Q: What does r2SCAN+rVV10 give for a (10-14)-oriented surface of COS (carbonyl sulphide) in R3m?
A: The surface energy is 0.2 J/m2.